At the WC level, a (110)-oriented NiRuY2 surface [Fm-3m] (9.5-Å-thick slab) (remark: doubtful: it includes the strain energy of another functional's geometry) shows an E_surf of 1.47 J/m².